Simulation summary

* Ge6 S1 Se4 Te1 (space group Cm): vdW-DF-cx (remark: doubtful: the gap is so narrow that the bands may be inverted) directional harmonic mean hole mass ⟨1/mh*⟩⁻¹ 0.194 m_e
* C1 I1 N1 (space group R3m), under 4 GPa: MN15-L directional harmonic mean hole mass ⟨1/mh*⟩⁻¹ 2.337 m_e
* Br2 H2 Si1 (space group C2/c), under 4 GPa: rVV10 directional harmonic mean hole mass ⟨1/mh*⟩⁻¹ 1.226 m_e
* beta-Zn2V2O7, under +5.4% shear between [010] and [100]: optB88-vdW directional harmonic mean hole mass ⟨1/mh*⟩⁻¹ 1.910 m_e
* β-NaFeO2-type MgSiN2, -0.8% uniaxial strain parallel to [001]: mBJ directional harmonic mean hole mass ⟨1/mh*⟩⁻¹ 1.637 m_e
* K1 La1 O6 Sn1 Zr1 (space group I-4): PBEsol (remark: doubtful) directional harmonic mean hole mass ⟨1/mh*⟩⁻¹ 1.607 m_e
* B2 Ga1 In1 N4 (space group I-42m): PBEsol directional harmonic mean hole mass ⟨1/mh*⟩⁻¹ 0.467 m_e, Hill shear modulus 140.0 GPa, Young's modulus E in the Hill approximation 351.3 GPa, C11 354.3 GPa, C12 169.2 GPa
* BaBi2Nb2O9 (space group I4/mmm): TASK directional harmonic mean hole mass ⟨1/mh*⟩⁻¹ 1.532 m_e, median photon energy hν for optical transitions 7.534 eV